1. ordered SrSn2Te2.5S0.5 (space group #12): GGA-PBEsol (remark: without LO-TO splitting) highest zone-center phonon frequency 222 cm⁻¹